Calculated properties

Formula, Symmetry, Method, E(lowest collinear) − E(noncollinear) [meV per magnetic atom], Noncollinear stabilization energy with the crystal structure held fixed [meV per magnetic atom], Energy gain of noncoplanar order over the lowest coplanar or collinear state [meV per magnetic atom], "E(trial's own order) − E(lowest order found, collinear or not) [meV per magnetic atom]", net moment per magnetic atom from an unconstrained noncollinear calculation [Bohr magnetons], Magnetisation with non-collinear order allowed [T]
RuO(OH), Pmn21, DFT (r2SCAN), 0.0, 0.0, 0.0, 0.0, 1.00, 0.35